Simulation summary

[PBEsol] Mg2Ni3In (R-3m): E_f = -0.2 eV atom⁻¹
[r²SCAN] Hg4 Mg2 S1 Se5 (Cm, #8), +1.5% (100) biaxial strain, out-of-plane dimension fixed: wavenumber of the lowest-lying optical phonon at the Brillouin zone centre (negative if imaginary) = 23.82 cm-1
[PBEsol] Ni2Cl5F3 (Cm), on the lattice of Pd2Cl5F3: wavenumber of the lowest-lying optical phonon at the Brillouin zone centre (negative if imaginary) = 31.58 cm-1
[PBEsol] HfGe2 (Cmcm), -3% biaxial strain in the (010) plane: wavenumber of the lowest-lying optical phonon at the Brillouin zone centre (negative if imaginary) = 83.61 cm-1
[HSE06] Ge1 Li2 S1 Se2 (Imm2, #44): conduction-band effective mass = 0.39 m0
[HSE06] NbIrCo (P63/mmc): theoretical VBM–CBM gap = 0.0 eV
[r²SCAN] Si1 Zn2 (Fm-3m, #225): unit-cell parameter a = 5.840 Å, calculated density = 5.296 g/cm^3, mean nearest-neighbor separation = 2.529 Å
[HSEsol] Al1 Au1 Sr2 (Amm2, #38): electronic DOS in a window of about ±0.2 eV centered on the Fermi energy = 0.607 states/eV per atom, mean Fermi speed = 4.926 10⁵ m/s